## ScGa2AlO6 (R3)
MACE-MPA-0 (machine-learned potential) results
remark: without LO-TO splitting
highest Γ-point phonon frequency: 657 cm⁻¹

## Si2CGe (P3m1)
PBEsol results
remark: without LO-TO splitting
highest Γ-point phonon frequency: 706 cm⁻¹

## hcp silver
r²SCAN results
remark: without LO-TO splitting
highest Γ-point phonon frequency: 164 cm⁻¹

## Ag3Cl2Br (P-6m2), on the lattice of Na3Cl2Br
PBE results
remark: without LO-TO splitting
highest Γ-point phonon frequency: 168 cm⁻¹